PBE run on ordered NaBr0.75Cl0.25 (space group Pm-3m, #221) finished: bulk modulus B_0 = 21 GPa
PBEsol run on hafnium silicon selenide (HfSiSe) (space group P4/nmm, #129), (100) face, 8.9 Å slab finished: E_vac − E_F = 4.65 eV
HSEsol run on Ga3As2Sb(100) slab (space group I-4m2, #119), 10.3 Å slab finished: theoretical VBM–CBM gap = 1.15 eV
PBE+D3(BJ) run on MoReS4 (space group C2/m, #12) finished: average interlayer distance d = 6.019 Å
LDA run on ordered ZrS1.5Se0.5 (space group P3m1, #156), v_S⁰ (site 1 of 3), calculated in a cell of 24 atoms finished: near-Fermi-level density of states (DOS, window half-width ≈ 0.4 eV) = 0.333 states/eV per atom
rev-vdW-DF2 run on GaCCl (space group P-3m1, #164), H_i⁰, calculated in a cell of 24 atoms finished: near-Fermi-level density of states (DOS, window half-width ≈ 0.4 eV) = 0.127 states/eV per atom
HSE06@PBE run on strontium iodide (SrI2) (space group Pnma, #62) finished: theoretical VBM–CBM gap = 4.71 eV
PBEsol run on ordered WGe0.75Si1.25 (space group Amm2, #38), Sn_Ge (site 2 of 3), 1 in every 6 substituted finished: ΔE_sub = 1.16 eV
HSE06@PBE run on Zr2HfGeO8 (space group I-4, #82), N_O (3-fold site), 1 in every 16 substituted finished: theoretical HOMO-LUMO gap = 2.765 eV, total spin moment m_s of the cell = 1 μ_B, largest single-site spin moment (m_max) = 0.262 μ_B
PBEsol run on WSiC2(11-20) slab (space group R3m, #160), 6.2 Å slab finished: ⟨d_NN⟩ = 1.876 Å, film thickness measured between the outermost atomic centers = 4.885 Å, minimum atomic pair distance r_min = 1.798 Å
LDA run on HfTaNbC3 (space group P3m1, #156), Ta_Hf⁰, calculated in a cell of 24 atoms finished: near-Fermi-level density of states (DOS, window half-width ≈ 0.4 eV) = 0.315 states/eV per atom
PBEsol run on Sn2GeSi3N8 (space group Pm) finished: average electron effective mass = 0.32 m_e